DFT results

crystal, space group, system, functional, remark, result
zinc-blende InP, F-43m, "Si on In's site next to a vacancy of In, charge -1, spin 1/2, about C1 symmetry", PBEsol on HSE06 geometries, -, spin population summed over all In atoms 0.07 electrons; spin population summed over all P atoms 0.93 electrons; spin population summed over all Si atoms 0.00 electrons
rhombohedral lead zirconium titanium oxide Pb2ZrTiO6, "R3m, No. 160", Re dopant on a Zr site, DFT-HSE06, -, highest stable charge state 3 e; lowest stable charge state q -2 e
amorphous Ga-Zn oxide (Ga:Zn = 5:1), -, "O atom (bonded to 3 Ga; 3.44 Å from the defect) at interstitial H (charge +1; as a hydroxyl; nearest metals Ga at 2.4 Å, Ga at 2.5 Å, Ga at 2.9 Å, Ga at 3.1 Å and Zn at 3.3 Å)", HSE06 on r²SCAN geometries, such values missed their lab check; a learned potential made the glass, ¹⁷O C_Q 6.36 MHz
the reaction Al(Me-amd)I2* → AlI2* + Me-amd* on Al-terminated NiAl(100), -, "Me-amd: N,N'-dimethylacetamidinate", harmonic transition-state theory on optB88-vdW//rev-vdW-DF2, "the same calculation in rev-vdW-DF2 missed its lab check on barriers; the surface itself rearranges; only an estimate, as no saddle converged; further bonds break past the saddle", log10 of the reactive sticking coefficient at 300 °C 0.0
InGaZnO4 in the amorphous phase, -, O atom (of those within 4 Å) whose 1s level changes most at an O vacancy (charge +2), HSE06 on r²SCAN geometries, such values missed their lab check; a learned potential made the glass; some sites include a lasting rearrangement of the glass, "⟨abs(C_Q)⟩ of ¹⁷O over 3 sites bonded to 3 In 5.87 MHz; mean absolute nuclear quadrupole coupling constant C_Q of oxygen-17 across the 7 sites bonded to 1 indium and 2 gallium neighbours 5.55 MHz; ¹⁷O NQCC magnitude abs(C_Q), averaged over the 8 sites where it is bonded to 1 In, 1 Ga and 1 Zn 5.28 MHz"
amorphous oxide of In and Ga in the atomic ratio 2:1, -, "O atom (bonded to 2 In and 1 Ga; 3.75 Å from the defect) at an O vacancy holding two H (charge 0; as two H on metals; the missing O was bonded to 2 In and 1 Ga; nearest metals Ga at 1.9 Å, In at 2.0 Å, In at 2.1 Å, In at 3.4 Å and In at 3.8 Å)", DFT-r2SCAN, such values missed their lab check; a learned potential made the glass; the structure isn't a minimum in HSE06; includes a lasting rearrangement of the glass, ¹⁷O C_Q 4.33 MHz; EFG asymmetry parameter η 0.78
substitutional chlorine pair on neighboring Se sites in opposite sublayers of substrate-free monolayer WSe2 (2H phase), -, -, rev-vdW-DF2, -, lowest-energy charge state for a mid-gap Fermi level 0.00 e
diamond-cubic Ge, -, "substitutional Ru atom, at the measured lattice, charge -1, spin 1/2, about C3v symmetry, nucleus: Ru with 4 Ge at 2.34 to 2.37 Å, part of the defect and with the most spin", PBEsol on HSE06 geometries, "transition-metal guests' couplings missed their lab check; sensitive to the k-mesh; rough, as it's sensitive to the k-mesh; the orbital term is left out, and may be large", ¹⁰¹Ru isotropic hyperfine constant 3.26 MHz; axial component b of the ¹⁰¹Ru hyperfine tensor (A∥ = A_iso + 2b) -13.2 MHz
CH3O(ads) on Ru(10-15) at a preadsorbed TMM coverage of 2.2 nm⁻², -, "1.35 nm² cell, tmm: trimethylenemethane", rev-vdW-DF2, the layer rearranges into a lower form than its reference; the search may have missed a lower arrangement of the layer, net atoms-in-molecules (AIM) charge of the adsorbate -0.50 e; work-function difference between the surface with and without the adsorbate -0.13 eV; highest unscaled harmonic adsorbate frequency ω_max 2979 cm^-1
amorphous oxide of Ga and Zn in the atomic ratio 1:1, -, "Zn atom (bonded to 4 O at 1.88 to 2.11 Å), defect-free, quenched sample 7", HSE06 on r²SCAN geometries, such values missed their lab check; a learned potential made the glass, ⁶⁷Zn NMR quadrupolar coupling parameter C_Q 23.2 MHz
reaction Ni(Me-amd)2(g) + 15 O3(g) → Ni(s) + 4 CO2(g) + 4 HCN(g) + 15 O2(g) + 7 H2O(g), -, "Me-amd: N,N'-dimethylacetamidinate", optB88-vdW//rev-vdW-DF2, "this method missed its lab check, putting depositions too far uphill", ΔE_rxn (electronic) -46.57 eV; reaction free energy at 200 °C with each gas at 1 bar -56.59 eV; reaction free energy at 300 °C with each gas at 1 bar -58.64 eV; reaction free energy at 400 °C with each gas at 1 bar -60.65 eV
gas-phase dissociation NbF4(OiPr)⁺ → NbF3(OiPr) + F⁺, -, -, ωB97M-V//ωB97X-D3(BJ), not checked against measurements; the ion is at best metastable, ΔE_diss(0 K) 12.63 eV
the reaction MoO2Cl* → MoO2* + Cl* on Si-terminated Mo3Si(110) precovered with 8.9 O per nm², -, 1.35 nm² cell, RPBE//rev-vdW-DF2, "the layer has a lower arrangement that the search missed; the surface itself rearranges; the layer rearranges into a higher form than its reference, and a lower one may exist", "ΔEa,app (covered − clean), with gas-phase reference states 1.06 eV"
amorphous Ga-Zn oxide (Ga:Zn = 1:5), -, "Zn atom (bonded to 4 O; 3.46 Å from the defect) at an O vacancy (charge 0; the missing O was bonded to 1 Ga and 3 Zn; nearest metals Zn at 1.4 Å, Zn at 1.8 Å, Zn at 1.9 Å, Ga at 3.0 Å and Zn at 3.4 Å)", DFT-r2SCAN, such values missed their lab check; a learned potential made the glass; includes a lasting rearrangement of the glass, ⁶⁷Zn NMR quadrupolar coupling parameter C_Q 20.8 MHz; EFG asymmetry parameter η 0.79
orthorhombic hafnium oxide HfO2, "Pca2_1, No. 29", "Zr dopant on a Hf site complexed with a Zr dopant on a Hf site, charge -1, spin 1/2, about C1 symmetry, nucleus: Zr with 7 O at 2.08 to 2.40 Å, part of the defect, 3.23 Å from the atom with the most spin", DD-PBE0 on HSE06 geometries, "hardly checked against measurements for such a metal; the electron may be partly the host's own; the orbital term is left out, and may be large; the isotropic part lacks core polarization", ⁹¹Zr dipolar hyperfine term T (A∥ = a_iso + 2T) -8.98 MHz
Nb/N co-doped BaTiO3 perovskite (1 Nb replacing Ti and 1 N replacing O per 8 f.u.), -, "lowest arrangement found, stress-free, space group Cm, pseudocubic axes a ≤ b ≤ c", DFT-PBEsol, not checked against measurements, lattice parameter along the a axis 3.988 angstrom; b-axis length 3.988 angstrom; lattice constant c 4.052 angstrom; cell volume per formula unit 64.44 Å^3; average inter-octahedral bond angle at the shared anions 172.1 deg; maximum lattice angle deviation from 90° 0.1 deg